DFT results

According to MS2, Au₃Cd [Pm3̄m] (remark: doubtful) has a mean magnitude of the group velocity on the Fermi surface of 11.23 10⁵ m/s.
At the rev-vdW-DF2 level, AlCu [R3̄m] (remark: doubtful) shows a mean magnitude of the group velocity on the Fermi surface of 7.675 10⁵ m/s.
According to PBE, delafossite CoO₂Pd has a mean magnitude of the group velocity on the Fermi surface of 4.292 10⁵ m/s.
At the PBEsol level, C₂MnV [P6̄m2] (remark: doubtful) shows a mean magnitude of the group velocity on the Fermi surface of 2.388 10⁵ m/s.
At the PBE level, SeTeZr [R3m] shows a mean magnitude of the group velocity on the Fermi surface of 2.244 10⁵ m/s.
At the PBEsol level, NaCl-type lanthanum antimonide shows a mean magnitude of the group velocity on the Fermi surface of 5.032 10⁵ m/s.
According to PBE, Ag [Fm-3m] has a mean magnitude of the group velocity on the Fermi surface of 14.19 10⁵ m/s.
At the LDA level, LuIn3 [Pm-3m] (remark: doubtful) shows a mean magnitude of the group velocity on the Fermi surface of 7.344 10⁵ m/s.
According to PBE, TiCo2Hg [Fm-3m] has a mean magnitude of the group velocity on the Fermi surface of 2.765 10⁵ m/s.
At the PBEsol level, TiS (titanium monosulfide) [P6̄m2] shows a mean magnitude of the group velocity on the Fermi surface of 2.226 10⁵ m/s.
According to PBE, ordered Ta₀.₅Nb₀.₅As₀.₅P₀.₅ [Imm2] (remark: doubtful) has a mean magnitude of the group velocity on the Fermi surface of 3.284 10⁵ m/s.
At the PBE level, CoO₂Pt [R3̄m] shows a mean magnitude of the group velocity on the Fermi surface of 6.481 10⁵ m/s.
According to r2SCAN, CaGe [Cmcm] (remark: doubtful) has a mean magnitude of the group velocity on the Fermi surface of 4.047 10⁵ m/s.
According to r²SCAN+D4, Se [Pbam] (remark: doubtful) has a mean magnitude of the group velocity on the Fermi surface of 11.23 10⁵ m/s.
According to revPBE, AgAuSn [I4mm] (remark: doubtful) has a mean magnitude of the group velocity on the Fermi surface of 10.10 10⁵ m/s.
According to PBEsol, MgCd [Pmma] (remark: doubtful) has a mean magnitude of the group velocity on the Fermi surface of 9.025 10⁵ m/s.
At the r2SCAN level, Ga (gallium) [Cmce] (remark: doubtful) shows a mean magnitude of the group velocity on the Fermi surface of 7.698 10⁵ m/s.
At the PBE level, AgAl [R3̄m] (remark: doubtful) shows a mean magnitude of the group velocity on the Fermi surface of 8.520 10⁵ m/s.
At the r2SCAN level, InAlNSb [P3m1] (remark: doubtful) shows a mean magnitude of the group velocity on the Fermi surface of 4.559 10⁵ m/s.
At the optB88-vdW level, Cu₂NiPt [C2/m] (remark: doubtful) shows a mean magnitude of the group velocity on the Fermi surface of 4.419 10⁵ m/s.
At the PBE level, Mn₂SnW [Fm3̄m] shows a mean magnitude of the group velocity on the Fermi surface of 2.827 10⁵ m/s.
At the LDA level, L12 PdPt₃ (remark: doubtful) shows a mean magnitude of the group velocity on the Fermi surface of 2.789 10⁵ m/s.
According to PBEsol, Cu₃Ni [Pmmm] has a mean magnitude of the group velocity on the Fermi surface of 5.056 10⁵ m/s.
According to PBE, GdSb₂Y [R3̄m] has a mean magnitude of the group velocity on the Fermi surface of 5.345 10⁵ m/s and a maximum atom-resolved spin moment of 6.951 μ_B.